RPBE run on adsorbed Mn monomer on clean θ-TaN(0001) (Ta-terminated) (remark: the same calculation in r2SCAN+rVV10 missed its lab check on metal adatoms) finished: adatom adsorption energy, E_ads = E(slab+atom) − E(slab) − E(atom) = -3.038 eV
RPBE run on a single Mo adatom on W(110) with Ti in a quarter of its top layer (remark: the same calculation in r2SCAN+rVV10 missed its lab check on metal adatoms; the added element's arrangement is assumed) finished: adatom adsorption energy, E_ads = E(slab+atom) − E(slab) − E(atom) = -5.077 eV
r2SCAN+rVV10 run on lone Ru adatom on the Al-alloyed Cu(100) surface, with Al in 25% of top-layer sites (remark: this method missed its lab check on metal adatoms; the added element's arrangement is assumed) finished: adatom adsorption energy, E_ads = E(slab+atom) − E(slab) − E(atom) = -4.222 eV
r2SCAN+rVV10 run on a single Ru adatom on Ru(0001) with Sn in a quarter of its top layer (remark: this method missed its lab check on metal adatoms; functionals disagree on its spin; the slab's magnetism may be an artefact; the added element's arrangement is assumed) finished: adatom adsorption energy, E_ads = E(slab+atom) − E(slab) − E(atom) = -4.625 eV
DFT (PBEsol) run on a single Cu adatom on Rh(111) with a quarter monolayer of N (remark: the same calculation in r2SCAN+rVV10 missed its lab check on metal adatoms; the added element's arrangement is assumed) finished: adatom adsorption energy, E_ads = E(slab+atom) − E(slab) − E(atom) = -3.257 eV
RPBE run on single Mo adatom on the Mo/Co(0001) surface alloy with 25% Mo in the top layer (remark: the same calculation in r2SCAN+rVV10 missed its lab check on metal adatoms; the added element's arrangement is assumed) finished: adatom adsorption energy, E_ads = E(slab+atom) − E(slab) − E(atom) = -4.197 eV
RPBE run on a single Co adatom on Mo(110) (remark: the same calculation in r2SCAN+rVV10 missed its lab check on metal adatoms; functionals disagree on its spin) finished: adatom adsorption energy, E_ads = E(slab+atom) − E(slab) − E(atom) = -3.942 eV
RPBE run on lone Mo atom adsorbed on Ir(111) with both in-plane lattice constants expanded by 1.5% (remark: the same calculation in r2SCAN+rVV10 missed its lab check on metal adatoms) finished: adatom adsorption energy, E_ads = E(slab+atom) − E(slab) − E(atom) = -4.826 eV